First-principles data

Ba2NdIrO6 (Fm-3m) | r2SCAN meta-GGA | B0: 145 GPa
lizardite-1T (Mg₃Si₂O₉H₄) | r2SCAN+rVV10 | B0: 79 GPa
rhombohedral CrSc₃Mg₂S₈ (R3̄m, no. 166) | r2SCAN meta-GGA | B0: 77 GPa
monoclinic TiCr₂Se₄ (Cm, no. 8) | r2SCAN meta-GGA | B0: 67 GPa
orthorhombic ordered AgIn₀.₅Al₀.₅ (Pmm2, no. 25) | r2SCAN meta-GGA | B0: 83 GPa
Ta2NiGe (P-1) | r2SCAN meta-GGA | B0: 215 GPa
monoclinic Pt₅Rh₅Co₂ (C2/m, no. 12) | r2SCAN meta-GGA | B0: 245 GPa
tetragonal IrNiScSi₂ (I4̄m2, no. 119) | r2SCAN meta-GGA | B0: 170 GPa
Ba3RhO5 (P4/mbm) | r2SCAN meta-GGA | B0: 77 GPa
monoclinic C₁₄H₁₄N₄O₄Zn (Cc, no. 9) | r2SCAN+rVV10 | B0: 15 GPa
monoclinic In₂Na₂GeS₆ (Cc, no. 9) | r2SCAN+rVV10 | B0: 25 GPa
rhombohedral Ga₂NiFe₄ (R3̄m, no. 166) | r2SCAN meta-GGA | B0: 160 GPa
Sc5Au4Zn (P4/mmm) | r2SCAN meta-GGA | B0: 108 GPa
rhombohedral YBaS₂ (R3̄m, no. 166) | r2SCAN+rVV10 | B0: 71 GPa
orthorhombic CuYOS (Pmmn, no. 59) | r2SCAN meta-GGA | B0: 104 GPa
Ca3Pt2Zn2P4 (P-3m1) | r2SCAN meta-GGA | B0: 90 GPa
trigonal InMg₂Sb₂ (P3̄m1, no. 164) | r2SCAN+rVV10 | B0: 42 GPa
rhombohedral ZrHf₄Sc₃N₈ (R3̄m, no. 166) | r2SCAN meta-GGA | B0: 251 GPa
tetragonal Ti₄HfN₄ (I4/m, no. 87) | r2SCAN meta-GGA | B0: 247 GPa
monoclinic FeAsO4 (P21/c) | r2SCAN+U | B0: 82 GPa
cubic BiInZn (F4̄3m, no. 216) | r2SCAN+rVV10 | B0: 51 GPa
monoclinic Co₃Nb₂MgSb₃ (Cc, no. 9) | r2SCAN meta-GGA | B0: 146 GPa
tetragonal NbHfGe₂Sb₂ (P4mm, no. 99) | r2SCAN meta-GGA | B0: 119 GPa
orthorhombic Al₅Pd₂Sr (Immm, no. 71) | r2SCAN meta-GGA | B0: 84 GPa
trigonal ordered MoTe₁.₅Se₀.₅ (P3m1, no. 156) | r2SCAN+rVV10 | B0: 42 GPa
YScPdCu (F-43m) | r2SCAN meta-GGA | B0: 95 GPa
tetragonal ordered RuGe₀.₅Si₀.₅ (P4/mmm, no. 123) | r2SCAN meta-GGA | B0: 256 GPa
trigonal Sr₃Te₂Se (P3̄m1, no. 164) | r2SCAN+rVV10 | B0: 40 GPa
monoclinic GaAu₅Pd₄ (C2/m, no. 12) | r2SCAN meta-GGA | B0: 160 GPa
tetragonal Ga₂MgSiAs₄ (I4̄2m, no. 121) | r2SCAN meta-GGA | B0: 69 GPa
orthorhombic AlGaMg (Pnma, no. 62) | r2SCAN meta-GGA | B0: 67 GPa
cubic Ga₁₆Ir₇Sc₆ (Fm3̄m, no. 225) | r2SCAN meta-GGA | B0: 145 GPa